Mg2CdZnS4 in I-42m, Ga substituting for Cd, substituted fraction x = 1/4
functional: HSE06
remark: doubtful: it includes the strain energy of another functional's geometry
energy of substitution: 1.46 eV

ferroelectric lithium niobate, Hf substituting for Li, substituted fraction x = 1/8
functional: PBEsol
remark: doubtful: the cell isn't fully relaxed
M_tot per cell: 0.249 μ_B
largest single-site spin moment (m_max): 0.021 μ_B